individual W atom on the (100) surface of Cu by transition-state theory on PBEsol with r²SCAN+rVV10's prefactor (remark: the same calculation in r2SCAN+rVV10 missed its lab check on barriers; functionals disagree on its spin; the prefactor is assumed, and may be tenfold off) => exchange rate per path with a surface atom at 25 °C 3000 s⁻¹, exchange rate per path with a surface atom at 100 °C 190000 s⁻¹, exchange rate per path with a surface atom at 250 °C 2.1e+07 s⁻¹, exchange rate per path with a surface atom at 400 °C 2.8e+08 s⁻¹
InAs (F-43m) with a substitutional selenium concentration of 1.1×10²¹ cm⁻³ (6.25% of the arsenic sublattice), periodic impurities in the neutral charge state, lattice vectors from r2SCAN+rVV10 before doping by r²SCAN (remark: not checked against measurements) => Δ_SOC(E_F − E_C) for the undoped host with rigid bands at the same electron concentration n -0.004 eV
dissociation of adsorbed SiF into adsorbed F and Si on Ir(111) by rev-vdW-DF2 (remark: not checked against measurements) => surface reaction energy ΔE, each adsorbate in its own cell 1.97 eV
gas-phase ion-pair formation e⁻ + c-C6H12 → C6H11⁺ (SMILES [CH]1CCCCC1) + H⁻ + e⁻, parent molecule: cyclohexane by r²SCAN-D4//ωB97X-D3(BJ) (remark: not checked against measurements) => 0 K thermochemical limit for the reaction 10.32 eV
gas-phase dissociative ionization e⁻ + Cu(PMe3) → Cu⁺ + PMe3 + 2 e⁻ by r²SCAN-D4//ωB97X-D3(BJ) (remark: not checked against measurements) => 0 K thermochemical limit for the reaction 9.45 eV
the gas-phase reaction WHF4 → WF3 + HF by CCSD(T)//PBE0-D3(BJ) (remark: not checked against measurements) => ΔH_rxn at 298 K 184.3 kJ/mol
amorphous indium gallium zinc oxide with an atomic ratio of In:Ga:Zn = 3:1:1, Zn atom (bonded to 5 O; 2.28 Å from the defect) at interstitial H (charge -1; as a hydroxyl; nearest metals Zn at 2.3 Å, Zn at 2.4 Å, Ga at 2.5 Å, Ga at 2.6 Å and In at 2.6 Å) by r²SCAN (remark: such values missed their lab check; a learned potential made the glass; it may ionize in a larger cell; metals trap two of the electrons, and in HSE06 such forms are almost never as stable as charge +1) => QCC C_Q for Zn-67 -13.7 MHz, asymmetry parameter of the nuclear quadrupole interaction 0.63
the gas-phase abstraction Cu(dmap)2 + H → Cu(CH3N(CH3)CHCH(CH3)O)(dmap) + H2, dmap: 1-dimethylamino-2-propoxide by transition-state theory with Eckart tunneling on PW6B95-D3(BJ)//ωB97X-D3(BJ) (remark: not checked against measurements) => log10 k at 100 °C (high-pressure limit, k in cm³ molecule⁻¹ s⁻¹) -11.5, log10 k at 200 °C (high-pressure limit, k in cm³ molecule⁻¹ s⁻¹) -11.3, log10 k at 300 °C (high-pressure limit, k in cm³ molecule⁻¹ s⁻¹) -11.2, log10 k at 400 °C (high-pressure limit, k in cm³ molecule⁻¹ s⁻¹) -11.1
the aqueous cleavage of the Si-Si bond of Si(OSiH3)(SiH3)(OH)-SiH3 (a cluster model of silicon with oxygen) by OH⁻, 3 further explicit waters, etchant at 1 mol/L, associative path by PBE0-D3(BJ)/SMD//B3LYP-D4 (remark: this method missed its lab check) => G_rel of the reactant complex (RC) at 25 °C, with the infinitely separated reactants set to zero -20.1 kJ/mol, Gibbs energy of activation for TS1 measured from the separated reactants (Si-O formation and H transfer, 25 °C) 33.5 kJ/mol, Gibbs energy change from the separated reactants to the first intermediate (adduct) at 25 °C 8.7 kJ/mol, ΔG_TS2 (Si-Si breaking, T = 25 °C, relative to the free reactants) 10.2 kJ/mol, ΔG of the second intermediate vs. separated reactants (bond broken, new group bound to the center, 25 °C) -16.2 kJ/mol, G_rel of the 3rd TS (H transfer, T = 25 °C, zero at separated reactants) -14.4 kJ/mol
gaseous Al(CF3)3, name: tris(trifluoromethyl)aluminium by ωB97X-D3(BJ) => zero-point energy 1.128 eV
palladium trifluoride (space group R-3c) by optB88-vdW//rev-vdW-DF2 (remark: not checked against measurements; counts from a falsely ferromagnetic state of an element; open d shells are described poorly without a U) => enthalpy of formation at 298 K from solid Pd and F2 gas at 1 bar (harmonic approximation) -1.377 eV atom⁻¹
hydroxylated monoclinic ZrO2(-111), with 4.5 bridging OH per nm², C atom (in C9H24N3Zr; bonded to 3 H and C; one of 3 alike) of the adsorbed product of the step O-H* + Zr(NEtMe)4 → O-Zr(NEtMe)3* + HNEtMe, coverage 0.75 per nm² by HSE06 ΔSCF on r²SCAN+rVV10 geometries (remark: its lab check passed, but had no case like this; the product may have lower forms) => C 1s core-electron binding energy (CEBE) from the adsorbate-free substrate's vacuum level on a scale anchored to one measured line 289.25 eV
Bi8Ni8SI (space group P4), cell and coordinates from the r²SCAN meta-GGA by HSE06 => ⟨v_F⟩ 4.73 ×10⁵ m/s
hydroxylated α-Al2O3(0001) surface (15.3 bridging OH nm⁻²), reaction O-H* + ZrCl4 → O-ZrCl3* + HCl (first ligand exchange), surface cell area 1.37 nm² by transition-state theory on rev-vdW-DF2//r²SCAN+rVV10 (remark: r2SCAN+rVV10 missed its lab check on barriers) => log₁₀ of the first-order rate constant for reaction from the adsorbed state, in s⁻¹, at 100 °C 0.4, log₁₀ of the first-order rate constant for reaction from the adsorbed state, in s⁻¹, at 200 °C 3.1, log₁₀ of the first-order rate constant for reaction from the adsorbed state, in s⁻¹, at 300 °C 4.8, log₁₀ of the first-order rate constant for reaction from the adsorbed state, in s⁻¹, at 400 °C 6.1
H diffusion toward the bulk at the Al-terminated RuAl(100) surface, θ_H = 1.4 atoms/nm², lowest surface minimum → lowest subsurface minimum ≤ 2.15 Å deep, tunneling excluded by BEEF-vdW + harmonic transition-state theory on rescaled rev-vdW-DF2 geometries and vibrations (remark: not checked against measurements) => log₁₀ rate constant (s⁻¹) at 200 °C -2.9, log₁₀ rate constant (s⁻¹) at 300 °C -0.2, log₁₀ rate constant (s⁻¹) at 400 °C 1.8
one Pb atom on suspended graphene bearing a triple-vacancy defect by HSE06+rVV10 on r²SCAN+rVV10 geometries (remark: the same calculation in r2SCAN+rVV10 missed its lab check) => binding strength at the deepest site, measured from the isolated atom (positive if bound) 4.10 eV, penetration transition-state energy vs. free atom -2.63 eV, energy at the global minimum site vs. adatom on the pristine sheet -3.64 eV, saddle-point energy for permeation through the sheet, relative to an adatom on the pristine sheet -2.17 eV
clean Ru(0001) surface, trichloro(cyclopentadienyl)hafnium adsorbed on a full inhibitor layer of aniline (bound by aniline → C6H6N* + ½ H2; 1.9 per nm²), less one molecule per cell,, 1.57 nm² surface unit cell by transition-state theory on rev-vdW-DF2//r²SCAN+rVV10 (remark: not checked against measurements; with estimated vibrations) => molecular desorption activation energy from the local Arrhenius slope at 250 °C 2.15 eV, log10 of the molecular desorption rate constant in s⁻¹ at 150 °C -6.5, log10 of the molecular desorption rate constant in s⁻¹ at 250 °C -1.6, log10 of the molecular desorption rate constant in s⁻¹ at 350 °C 1.7
monoclinic hafnium oxide, Ru_Hf, M_tot = 1 μ_B at q = -3, M_tot = 0 μ_B at q = -4, metastable state at q = -3 by r²SCAN (remark: one charge is never the lowest (negative U)) => mass-weighted displacement ΔQ between charge states -3 and -4 9.19 amu^½ Å, largest atom displacement on changing charge state, -3/-4 0.93 Å
a-Si3N4 with 4.3 NH2/nm² and 4.3 NH/nm², reaction [C5H7O2]* + Mo(NtBu)2(NMe2)2 → NMe2* + [C5H7O2]Mo(NtBu)2(NMe2) (Mo(NtBu)2(NMe2)2 = bis(tert-butylimido)bis(dimethylamido)molybdenum) at a full inhibitor layer of acetylacetone (enol) (bound by Hacac + NH2* → C5H7O2* + NH3; 3.4 per nm²), less one molecule per cell,, surface cell area 1.16 nm², p = 10 Pa by transition-state theory on optB88-vdW//r²SCAN+rVV10 (remark: not checked against measurements; crowded by its periodic images; from a constrained structure, not a true saddle; its edge-sharing tetrahedra may be unusually reactive; one patch of a glass that a learned potential made; the slab has a lower form; with estimated vibrations) => base-10 logarithm of the unimolecular rate constant from the adsorbed state in s⁻¹ at 250 °C -32.1
H interstitial near the amorphous Al2O3/amorphous In3GaZn2O8 interface, amorphous Al2O3 layer, 3.2 Å away from interface 1, bonded to 1 oxygen when the charge is +1, and to 2 aluminum and 1 zinc when it is -1 by HSE06 (remark: one site in one model; this method missed its lab check) => A_iso(1H) of the atom with the highest spin population, q = 0 1344.0 MHz
neutral Si atom interacting with a neutral Cs atom in vacuum, lowest-energy state found, with respect to the isolated atoms by scalar-relativistic MP2 (remark: not checked against measurements) => pair potential V(r) at r = 0.7 Å 520.2 eV, pair potential V(r) at r = 0.8 Å 328.8 eV, pair potential V(r) at r = 0.9 Å 219.0 eV, pair potential V(r) at r = 1 Å 152.3 eV, pair potential V(r) at r = 1.1 Å 108.2 eV, pair potential V(r) at r = 1.2 Å 76.74 eV
wurtzite gallium nitride (space group P6_3mc), Mg_Ga, charge 0, spin 1/2, about C1 symmetry, nucleus: N with 3 Ga at 1.90 to 1.91 Å and 1 Mg at 2.05 Å, with the most spin, mean of 2 alike by HSE06 (remark: may not be the lowest state of this charge; the cell is far too small for this state) => atomic p spin population ρ_p (PAW sphere) 0.036 electrons
tantalum carbide (space group Fm-3m), hydrogen hopping between interstitial positions by r²SCAN (remark: not checked against measurements) => activation barrier for 3D migration neglecting zero-point vibrational energy 0.45 eV, zero-point-corrected energy barrier to three-dimensional migration 0.32 eV
H interstitial in an amorphous In-Zn mixed oxide (In:Zn = 5:1 by moles of metal), model 5 (174 atoms/cell) by HISS (remark: a learned potential made the glass; not checked against measurements) => +1/-1 charge-state transition level measured downward from the CBM (each charge at its preferred site, non-hydride configurations excluded at -1) -0.90 eV, +1/-1 transition level depth below the conduction band edge, from the global-minimum site of each charge state -0.44 eV
an isolated pair of neutral Be and F atoms, lowest electronic state found, relative to the separate atoms by scalar-relativistic ωB97M-V (remark: not checked against measurements) => pair potential V(r) at r = 0.05 Å 7544.6 eV, pair potential V(r) at r = 0.07 Å 4848.0 eV, pair potential V(r) at r = 0.1 Å 2929.3 eV, pair potential V(r) at r = 0.125 Å 2077.7 eV, pair potential V(r) at r = 0.15 Å 1533.1 eV, pair potential V(r) at r = 0.2 Å 900.5 eV
H/Si(110) surface, H-covered everywhere but the reaction site, reaction Ge2H6(g) → Ge2H5* + H* (dissociative adsorption) at two bonded surface atoms (bare Si and bare Si), surface cell area 1.25 nm² by r²SCAN+rVV10 (remark: this method missed its lab check on barriers) => E_a (relative to the adsorbed state) 0.36 eV, apparent activation energy (TS relative to the separated reactants) -0.19 eV, max(E_j − E_i) over all states i and later states j of the reaction path 0.36 eV
gaseous ScMe3, name: trimethylscandium by ωB97M-V//ωB97X-D3(BJ) => E(cation, optimized) − E(cation, neutral geometry) -0.76 eV, E(anion, optimized) − E(anion, neutral geometry) -0.15 eV
glassy InGaZnO4, O atom (bonded to 1 In, 1 Ga and 1 Zn; 2.54 Å from the defect) at an O vacancy holding one H (charge +1; as H on metal; the missing O was bonded to 1 In and 2 Zn; nearest metals Zn at 2.0 Å, In at 2.1 Å, Zn at 2.3 Å, Ga at 2.8 Å and Ga at 3.0 Å) by r²SCAN (remark: such values missed their lab check; a learned potential made the glass) => ¹⁷O quadrupolar coupling constant C_Q 5.74 MHz, asymmetry parameter of the nuclear quadrupole interaction 0.43
w-Al0.75Sc0.25N:Y with Y at 8.33% of cation sites, (0001) film, +2% biaxial strain, one Al32Sc12Y4N48 SQS by r²SCAN (remark: not checked against measurements) => static dielectric constant in the c-plane, strain-clamped 10.08, low-frequency dielectric constant for E ∥ c, clamped cell 14.86
the reaction 2/3 Ru3(CO)12(g) + 9 SiH2Cl2(g) → Ru2Si3(s) + 6 SiHCl3(g) + 8 CO(g) + 6 H2(g) by rev-vdW-DF2 (remark: this method missed its lab check, putting depositions too far uphill) => ZPE-uncorrected reaction energy (electronic energies only) 2.59 eV, reaction free energy at 200 °C with each gas at 1 bar -4.22 eV, reaction free energy at 300 °C with each gas at 1 bar -5.48 eV, reaction free energy at 400 °C with each gas at 1 bar -6.75 eV
Au_4/Ge(100)-p(2×2), clean, asymmetric dimers, lowest-lying isomer found, unreacted with the support by r²SCAN+rVV10 (remark: this method missed its lab check; may include a change of the surface itself; rests on an intact structure that is metastable against reacting with the surface; the flat form isn't level) => energy released per atom when isolated adatoms aggregate into the cluster (positive if exothermic) 0.21 eV
gaseous MoCp, name: (cyclopentadienyl)molybdenum by CCSD(T)//ωB97X-D3(BJ) (remark: not checked against measurements) => vertical electron affinity (VEA) 0.98 eV, adiabatic electron affinity EA_ad 1.12 eV, vertical electron detachment energy of the anion 1.22 eV